Calculated properties

Task: estimate the r²SCAN result for rhombohedral Zr$_2$Co$_3$Ge (space group R$\bar{3}$m, rhombohedral).
Answer: bare intraband plasma frequency ħω_p 3.96 eV, minimum principal-axis bare plasma energy ħω_p,min 3.12 eV, energy of the lowest plasmon mode 18.05 eV, plasmonic figure of merit −ε′/ε″ at 633 nm 0.02, solar absorptance at zero transmittance 38 % and luminous transmittance of a 10 nm thick film 19 %

Q: What does r²SCAN give for hexagonal LaHg$_2$ (space group P6/mmm, hexagonal)?
A: The bare intraband plasma frequency ħω_p is 4.71 eV, the minimum principal-axis bare plasma energy ħω_p,min is 4.03 eV, the energy of the lowest plasmon mode is 6.76 eV, the plasmonic figure of merit −ε′/ε″ at 633 nm is 0.66, the solar absorptance at zero transmittance is 39 % and the luminous transmittance of a 10 nm thick film is 32 %.

Q: What does r²SCAN give for YScZn17 (space group R3m)?
A: The bare intraband plasma frequency ħω_p is 4.32 eV, the minimum principal-axis bare plasma energy ħω_p,min is 4.26 eV, the energy of the lowest plasmon mode is 12.60 eV, the solar absorptance at zero transmittance is 36 %, the luminous transmittance of a 10 nm thick film is 14 % and the hyperbolic window width is 0.00 eV.

Task: estimate the r2SCAN+rVV10 result for Pd5SbSe2 (space group I4/mmm).
Answer: bare intraband plasma frequency ħω_p 4.01 eV, minimum principal-axis bare plasma energy ħω_p,min 2.40 eV, energy of the lowest plasmon mode 13.72 eV, solar absorptance at zero transmittance 43 %, luminous transmittance of a 10 nm thick film 20 % and hyperbolic window width 0.00 eV

Q: What does r2SCAN+rVV10 give for monoclinic NiTeSe (space group Cm, monoclinic)?
A: The bare intraband plasma frequency ħω_p is 3.16 eV, the minimum principal-axis bare plasma energy ħω_p,min is 2.39 eV, the energy of the lowest plasmon mode is 4.86 eV, the optical transparency window width ΔE above the plasmon is 0.00 eV, the plasmonic figure of merit −ε′/ε″ at 633 nm is 0.23 and the solar absorptance at zero transmittance is 41 %.

Q: What does r²SCAN give for orthorhombic La$_4$Pd$_3$Ge (space group Pmm2, orthorhombic)?
A: The bare intraband plasma frequency ħω_p is 3.05 eV, the minimum principal-axis bare plasma energy ħω_p,min is 1.58 eV, the energy of the lowest plasmon mode is 11.16 eV, the plasmonic figure of merit −ε′/ε″ at 633 nm is 0.11, the solar absorptance at zero transmittance is 46 % and the luminous transmittance of a 10 nm thick film is 31 %.

Q: What does r²SCAN give for hexagonal ErZnTl (space group P6$_3$/mmc, hexagonal)?
A: The bare intraband plasma frequency ħω_p is 3.93 eV, the minimum principal-axis bare plasma energy ħω_p,min is 2.80 eV, the energy of the lowest plasmon mode is 11.97 eV, the plasmonic figure of merit −ε′/ε″ at 633 nm is 0.22, the solar absorptance at zero transmittance is 42 % and the luminous transmittance of a 10 nm thick film is 29 %.

Task: estimate the r²SCAN result for orthorhombic La$_6$AgAu$_5$ (space group Immm, orthorhombic).
Answer: bare intraband plasma frequency ħω_p 4.62 eV, minimum principal-axis bare plasma energy ħω_p,min 4.51 eV, energy of the lowest plasmon mode 10.50 eV, plasmonic figure of merit −ε′/ε″ at 633 nm 0.25, solar absorptance at zero transmittance 38 % and luminous transmittance of a 10 nm thick film 34 %

Task: estimate the r²SCAN result for Nb4RuPt3 (space group Pmmm).
Answer: bare intraband plasma frequency ħω_p 6.45 eV, minimum principal-axis bare plasma energy ħω_p,min 5.89 eV, energy of the lowest plasmon mode 13.04 eV, solar absorptance at zero transmittance 35 %, luminous transmittance of a 10 nm thick film 14 % and hyperbolic window width 0.00 eV

Task: estimate the r²SCAN result for orthorhombic Ti$_6$Co$_2$Ir (space group Immm, orthorhombic).
Answer: bare intraband plasma frequency ħω_p 1.65 eV, energy of the lowest plasmon mode 15.86 eV, solar absorptance at zero transmittance 41 %, luminous transmittance of a 10 nm thick film 15 %, hyperbolic window width 0.00 eV and mean imaginary part of the interband dielectric function from 800 to 2500 nm 44

Q: What does r²SCAN give for rhombohedral BaCa$_2$Mg$_9$ (space group R$\bar{3}$m, rhombohedral)?
A: The bare intraband plasma frequency ħω_p is 3.92 eV, the energy of the lowest plasmon mode is 9.72 eV, the plasmonic figure of merit −ε′/ε″ at 633 nm is 1.2, the solar absorptance at zero transmittance is 25 %, the luminous transmittance of a 10 nm thick film is 35 % and the hyperbolic window width is 0.00 eV.

Task: estimate the r²SCAN result for Yb2IrIn8 (space group P4/mmm).
Answer: bare intraband plasma frequency ħω_p 4.13 eV, minimum principal-axis bare plasma energy ħω_p,min 3.22 eV, energy of the lowest plasmon mode 12.10 eV, plasmonic figure of merit −ε′/ε″ at 633 nm 0.44, solar absorptance at zero transmittance 32 % and luminous transmittance of a 10 nm thick film 16 %